Calculated properties

crystal	case	theory	remark	most positive thermodynamically stable charge state [e]
zinc-blende carborundum	Al_C defect	HSE06	a further charge may be stable; a charge may not be stable; not checked against measurements	5